{"compound": "tetragonal InGaP2(001) [zincblende (100)]/cubic ZnS(110) interface", "method": "r2SCAN+rVV10 with HSE06 band edges", "band offset VBM(InGaP2) − VBM(ZnS) [eV]": 0.922, "band offset CBM(InGaP2) − CBM(ZnS) [eV]": -0.702}
{"compound": "body-centered cubic Na(100)/NaCl-type ThP(100) stack", "method": "r2SCAN+rVV10", "ideal work of separation [J m⁻²]": 0.760, "shortest interatomic distance across the interface [Å]": 2.79, "contact potential difference Φ(Na) − Φ(ThP) [eV]": -0.274}
{"compound": "F-43m InAs(110) on Pm-3m BaZrO3(100), fit 3", "method": "r2SCAN+rVV10 with HSE06 band edges", "band offset VBM(InAs) − VBM(BaZrO3) [eV]": 2.07, "band offset CBM(InAs) − CBM(BaZrO3) [eV]": -2.32}
{"compound": "fcc Cu(111)/orthorhombic CaNb2O4(011) interface", "method": "r2SCAN+rVV10 with HSE06 band edges", "remark": "this method failed a lab check: a barrier's change between two metals on one substrate", "n-type SBH [eV]": 1.75, "p-type SBH [eV]": 0.343}
{"compound": "Fm-3m Rh(100) on Cmcm Ta3N5(110)", "method": "r2SCAN+rVV10", "shortest interatomic distance across the interface [Å]": 1.94, "interface dipole [eV]": 0.456}
{"compound": "ScOBr/GeSe bilayer", "method": "r2SCAN+rVV10", "interlayer binding energy [meV Å⁻²]": 12.6, "interlayer distance [Å]": 3.44, "interface dipole [eV]": -0.0950}
{"compound": "rhombohedral TlSbTe2(01-12)/rhombohedral RbSmS2(10-14) stack", "method": "r2SCAN+rVV10", "ideal work of separation [J m⁻²]": 0.372, "shortest interatomic distance across the interface [Å]": 2.92, "interface dipole [eV]": 0.793}
{"compound": "hexagonal Ti(0001)/tetragonal CdZnTe2(100) [zincblende (110)] stack", "method": "r2SCAN+rVV10", "shortest interatomic distance across the interface [Å]": 2.61, "interface dipole [eV]": -0.0725}
{"compound": "hexagonal PbI2(0001) [4H polytype]/grossite CaAl4O7(11-1) interface", "method": "r2SCAN+rVV10 with HSE06 band edges", "band offset VBM(PbI2) − VBM(CaAl4O7) [eV]": 1.04, "band offset CBM(PbI2) − CBM(CaAl4O7) [eV]": -2.64}
{"compound": "Pm-3m NbIr3(100) on Cmcm ZrGe2(010)", "method": "r2SCAN+rVV10", "ideal work of separation [J m⁻²]": 5.41, "shortest interatomic distance across the interface [Å]": 2.50, "contact potential difference Φ(NbIr3) − Φ(ZrGe2) [eV]": 0.711}
{"compound": "B2 TmTl(111)/face-centered cubic Au(111) stack", "method": "r2SCAN+rVV10", "ideal work of separation [J m⁻²]": 3.16, "shortest interatomic distance across the interface [Å]": 2.65, "contact potential difference Φ(TmTl) − Φ(Au) [eV]": -2.16}
{"compound": "hexagonal Hf(10-10)/orthorhombic Ag2BaSnS4(001) stack, coincidence cell 2", "method": "r2SCAN+rVV10", "shortest interatomic distance across the interface [Å]": 2.45, "interface dipole [eV]": -0.481}
{"compound": "P-4m2 HgCdTe2(001) [zincblende (100)] on Pnma CaSc2O4(001)", "method": "r2SCAN+rVV10 with HSE06 band edges", "band offset VBM(HgCdTe2) − VBM(CaSc2O4) [eV]": 2.02, "band offset CBM(HgCdTe2) − CBM(CaSc2O4) [eV]": -2.75}
{"compound": "In0.5625Al0.4375As0.4375Sb0.5625/Al0.0625Ga0.9375Sb on GaSb(001)", "method": "HSE06 + spin-orbit coupling", "band offset CBM(Al0.0625Ga0.9375Sb) − CBM(In0.5625Al0.4375As0.4375Sb0.5625) [eV]": 0.106, "band offset VBM(In0.5625Al0.4375As0.4375Sb0.5625) − VBM(Al0.0625Ga0.9375Sb) [eV]": -0.340, "computed energy gap of In0.5625Al0.4375As0.4375Sb0.5625 [eV]": 0.874, "computed energy gap of Al0.0625Ga0.9375Sb [eV]": 0.640}
{"compound": "face-centered cubic Au(111)/orthorhombic BaPdS2(010) stack, coincidence cell 3", "method": "r2SCAN+rVV10", "remark": "this method failed a lab check: work of separation", "ideal work of separation [J m⁻²]": 0.794}
{"compound": "Im-3m Nb(111) on Fm-3m HfO2(111)", "method": "r2SCAN+rVV10", "shortest interatomic distance across the interface [Å]": 2.06, "interface dipole [eV]": 0.137}
{"compound": "tetragonal VNi3(112)/trigonal HfS2(0001) stack", "method": "r2SCAN+rVV10", "shortest interatomic distance across the interface [Å]": 2.14, "interface dipole [eV]": 0.0787}
{"compound": "In0.4375Al0.375Ga0.1875As/AlAs0.8125P0.1875 on GaAs(001)", "method": "HSE06 + spin-orbit coupling", "band offset CBM(AlAs0.8125P0.1875) − CBM(In0.4375Al0.375Ga0.1875As) [eV]": 0.0260, "band offset VBM(In0.4375Al0.375Ga0.1875As) − VBM(AlAs0.8125P0.1875) [eV]": 0.587, "computed energy gap of In0.4375Al0.375Ga0.1875As [eV]": 1.35, "computed energy gap of AlAs0.8125P0.1875 [eV]": 1.96}
{"compound": "interface of Al0.0625Ga0.9375As0.625P0.375 with Al0.5Ga0.5As0.5625P0.25Sb0.1875, pseudomorphic on GaAs(001)", "method": "HSE06 + spin-orbit coupling", "band offset CBM(Al0.5Ga0.5As0.5625P0.25Sb0.1875) − CBM(Al0.0625Ga0.9375As0.625P0.375) [eV]": 0.0402, "band offset VBM(Al0.0625Ga0.9375As0.625P0.375) − VBM(Al0.5Ga0.5As0.5625P0.25Sb0.1875) [eV]": -0.150, "computed energy gap of Al0.0625Ga0.9375As0.625P0.375 [eV]": 1.69, "computed energy gap of Al0.5Ga0.5As0.5625P0.25Sb0.1875 [eV]": 1.58}
{"compound": "interface of Ge with AlGaAs (81.25% Al), pseudomorphic on Ge(110)", "method": "HSE06 + spin-orbit coupling", "remark": "this method failed a lab check: barrier for electrons", "band offset CBM(Al0.8125Ga0.1875As) − CBM(Ge) [eV]": 0.112}
{"compound": "cubic BaO(100)/matlockite-type CaHBr(001) stack", "method": "r2SCAN+rVV10", "ideal work of separation [J m⁻²]": 0.271, "shortest interatomic distance across the interface [Å]": 3.59, "interface dipole [eV]": -0.00250}
{"compound": "body-centered cubic V(110)/orthorhombic BaCu2S2(001) interface", "method": "r2SCAN+rVV10 with HSE06 band edges", "remark": "this method failed a lab check: a barrier's change between two metals on one substrate", "n-type SBH [eV]": 1.36, "p-type SBH [eV]": 0.667}
{"compound": "hexagonal VB2(10-11)/rhombohedral InGaZnO4(11-20) stack", "method": "r2SCAN+rVV10", "shortest interatomic distance across the interface [Å]": 1.42, "interface dipole [eV]": 0.624}
{"compound": "ordered Sr0.5Ca0.5Al2", "space_group": "F-43m, cubic", "method": "r²SCAN", "Wad on α-Al2O3(0001) (r2SCAN) [J m⁻²]": 1.27, "r2SCAN adhesion-to-cohesion ratio on (0001) sapphire": 0.65}